* Rh3InGaS2 in R-3m: DFT-PBEsol elastic stiffness coefficient c33 213.5 GPa, elastic stiffness coefficient c44 39.57 GPa, maximum zone-centre phonon frequency ω_max of the modelled cell 453.1 cm⁻¹, Poisson's ratio from the Hill-averaged bulk and shear moduli 0.311, longitudinal wave velocity of the polycrystalline aggregate 5.000 km s⁻¹, polycrystalline shear wave velocity 2.618 km s⁻¹